DFT results

Q: What does LAK on r2SCAN geometries give for an O atom (bonded to 3 In; 3.42 Å from the defect) at an O vacancy (charge 0; the missing O was bonded to 2 In and 1 Ga; nearest metals In at 1.7 Å, In at 1.8 Å, Ga at 2.2 Å, Ga at 2.9 Å and In at 3.4 Å) in low-density amorphous structure of InGaZnO₄ at 5.24 grams per cubic centimetre (remark: such values missed their lab check; a learned potential made the glass)?
A: The C_Q (e²qQ/h) of ¹⁷O is 5.20 MHz.